antipolar Pbca phase of Hf0.5Zr0.5O2 with Gd and Ta substituted on 6.25% and 6.25% of the cation sites, respectively, relaxed lattice parameters and positions (zero stress), one Hf14Zr14Gd2Ta2O64 SQS, no configurational averaging; HSE06 on r2SCAN+rVV10 geometries (remark: not checked against measurements; 4f levels left out); offset of the highest occupied level from that of the polar Pca2_1 phase, aligned at the anions: -0.11 eV; E_CBM − E_CBM(polar Pca21 phase), aligned at the anions: -0.12 eV
orthorhombic lead zirconate, yttrium replacing lead, Wyckoff position 4h, coordinated by 8 O at 2.73 Å on average; HSE (remark: this method missed its lab check); lower limit of the stable charge states: -1 e
reaction 5 Rh(acac)(CO)2(g) + 3 SiHCl3(g) + 11/2 H2(g) → Rh5Si3(s) + 5 CH3CCH(g) + 5 CH2CO(g) + 10 CO(g) + 9 HCl(g) + 5 H2O(g), acac: acetylacetonate; RPBE//rev-vdW-DF2 (remark: this method missed its lab check, putting depositions too far uphill); E_elec(products) − E_elec(reactants): 20.32 eV; ΔG_rxn (200 °C, each gas at 1 bar): 3.56 eV; ΔG_rxn (300 °C, each gas at 1 bar): 0.34 eV; ΔG_rxn (400 °C, each gas at 1 bar): -2.84 eV
wurtzite AlN (P63mc), B on Al's site next to a vacancy of Al, charge -2, spin 1/2, about C1 symmetry, nucleus: Al with 4 N at 1.88 to 1.90 Å, 4.65 Å from the atom with the most spin; r2SCAN on HSE06 geometries; quadrupole coupling constant CQ(²⁷Al): 2.12 MHz; Voronoi spin population of the atom: 0.003 electrons
gaseous WO2Cl, name: chlorodioxotungsten; ωB97M-V without VV10//ωB97X-D3(BJ); dipole moment: 2.38 D
3C polytype of SiC (F-43m) with antimony substituting for 3.7% of the silicon at a dopant density of 1.8×10²¹ cm⁻³, periodic charge-neutral doping, pristine r2SCAN lattice constants, SOC not included; HSE06 on r2SCAN geometries (remark: this method missed its lab check); Fermi level position with respect to the valence band edge (EF − Ev): 2.871 eV; optical effective mass of electrons m*_opt: 0.365 m_e; unscreened free-carrier plasma energy: 2.60 eV
SiHOCH3(ads) on HfSi(210) (Si-term., b < c < a); rev-vdW-DF2; adsorbate Si–H bond length: 1.51 Å
amorphous indium gallium oxide with an atomic In:Ga ratio of 2:1, In atom (bonded to 5 O; to 6 O without the defect; 3.67 Å from the defect) at an O vacancy (charge +2; the missing O was bonded to 1 In and 2 Ga; nearest metals Ga at 2.1 Å, In at 2.4 Å, Ga at 2.6 Å, In at 3.3 Å and In at 3.3 Å); r²SCAN (remark: such values missed their lab check, which had only other elements; a learned potential made the glass); nuclear quadrupole interaction constant C_Q(¹¹⁵In): 303 MHz; electric field gradient asymmetry parameter: 0.69
gaseous SnH3(OMe); PBE0-D3(BJ); dipole moment: 1.41 D; E(HOMO): -7.53 eV; calculated HOMO–LUMO gap: 6.99 eV; zero-point energy (ZPE): 161.1 kJ/mol; absolute entropy at 298 K (standard state): 322 J/(mol K); strongest infrared absorption peak, harmonic wavenumber: 1932 cm^-1
bare Cu(111), surface Cu atom (bonded to 9 Cu, and to O of the adsorbate; 0.1 Å above the adsorbate-free surface's top heavy atom) beside intact adsorbed HCOOH, coverage 1.14 per nm²; PBEsol ΔSCF on r2SCAN+rVV10 geometries; Cu 2p3/2 XPS peak position on a Fermi-referenced binding-energy scale calibrated with one measured line: 932.46 eV; copper 2p3/2 core-electron binding energy shift (ΔCEBE) from the same level in the substrate: -0.35 eV
cleavage of hydrogen from surface-bound CH2NH, with CH2N and H both staying adsorbed, on TaSi2(10-12) terminated by silicon; rev-vdW-DF2 (remark: not checked against measurements; the surface itself rearranges); reaction energy with each species adsorbed separately: -0.23 eV
germanium-doped silicon (Fd-3m) with a substitutional dopant concentration of 2.3×10²⁰ cm⁻³ (0.463 at.%), periodic charge-neutral doping, pristine r2SCAN lattice constants; r²SCAN (remark: not checked against measurements; the relaxation didn't fully converge); calculated band gap change due to dopant-induced lattice strain alone: 0.001 eV